Simulation summary

crystal & symmetry & case & method & remark & result & expt. \\
\hline
AsMgPSi & I212121, No. 24 & superlattice, 1/1 stacking & DFT (PBEsol) & - & formation energy from the elements -0.35 eV per atom & - \\
Au3GaTe4 & I-42m, No. 121 & - & WC & - & DOS near EF (about ±0.4 eV) 0.487 states/eV per atom & - \\
AuCaCoGeSi & Imm2, No. 44 & superlattice, 1/1 stacking & DFT-LDA & - & DOS near EF (about ±0.4 eV) 0.674 states/eV per atom; near-EF spin polarization -15.19 %; largest on-site spin moment 0.730 μ_B & - \\
Ti6MoFe & Pm-3 & - & r2SCAN meta-GGA & - & formation energy from the elements 0.14 eV per atom & - \\
Ta2GaC & R3m & - & PET-MAD-S 1.6 (machine-learned potential) & - & K0 170 GPa & - \\
silicon disulfide & - & 2D sheet & HSE12s & - & CBM depth below vacuum 4.80 eV & - \\
Yb2PdPtSb2 & Pmn21 & 2 + 2 superlattice & MGGAC & 4f levels left out & calculated bandgap 0.00 eV & - \\
scheelite-type barium tungstate & I41/a, No. 88 & - & rSCAN & doubtful: it includes the strain energy of another functional's geometry & formation energy from the elements -2.88 eV per atom & formation enthalpy = -402 kcal/mol (298 K) \\
Ge3SiW2 & Amm2, No. 38 & - & HSE06 hybrid DFT & - & formation energy from the elements -0.03 eV per atom & - \\
Pd3Cu2 & R-3m & - & DFT (PBEsol) & - & formation energy from the elements -0.02 eV per atom & - \\
Cu4Ge2S3Se3 & Pmm2, No. 25 & superlattice, 2/2 stacking & DFT (PBEsol) & - & cell volume per atom 19.5 Å³/atom & - \\
Nb6STe & Pm-3, No. 200 & superlattice, 1/1 stacking & DFT (PBEsol) & - & formation energy from the elements -0.22 eV per atom & - \\